Computed values

## gas-phase reaction cyclo[C(CH3)(SiCl3)CHCHCHCH] → cyclo[C(CH2)CHCHCHCH] + SiHCl3
transition-state theory on r²SCAN-D4//PBE0-D3(BJ) with Lindemann falloff results
remark: the same calculation in ωB97M-V missed its lab check on main-group rates
log10 of the rate constant in s⁻¹ at 300 °C in 100 Pa of N₂: -15.7

## organosilicate glass (SiCOH) with one methyl group to each Si (modelled as Si22C22O33H66), reaction Si-O + HBr → Si-Br + H-O of one molecule with one Si-O bond, at one 1.63 Å bond picked as typical, with the attacked Si bonded to 3 O and 1 C, and the leaving O to 2 Si at an angle of 148° to the bond
transition-state theory on r²SCAN+rVV10 results
remark: not checked against measurements; the glass is a bond-switching model; may be several orders of magnitude too high; rough, as the saddle's unstable mode wasn't resolved; no tunnelling or back reaction
common logarithm of the rate constant in s⁻¹ at T = 25 °C, given a molecule neighboring the bond: -13.7
lg r at 25 °C (reaction frequency r per bond in s⁻¹, gas uptake equilibrated at 1 bar): -17.6